Simulation summary

With RPBE on r2SCAN geometries, we obtain for an Ge atom occupying an Ta site in amorphous TaB<sub>2</sub> (mean over sites) (remark: not checked against measurements; a learned potential made the glass; some hops end in hardly any well; only 2 sites gave a value; sites were chosen for an easy hop of the host's atom) an activation energy of the vacancy hop relative to Ta's own (barrier difference less binding) of -2.02 eV.